compound  case  functional  remark  shortest Hf–O bond length [Å]  largest bond length d(Hf–O) [Å]  shortest Hf–F bond length [Å]  largest bond length d(Hf–F) [Å]  Hf–O(ads) bond length [Å]
monoclinic HfO2(001) after fluorination, with 7.6 F atoms/nm² in bridge sites  surface Hf atom (bonded to 5 O and 2 F, and to O of the adsorbate; 1.4 Å below the adsorbate-free surface's top heavy atom) beside adsorbed atomic O, θ = 0.95 nm⁻²  r2SCAN+rVV10  one of several forms of this termination; the surface is metastable, as it has a lower form  2.09  2.27  2.10  2.14  2.07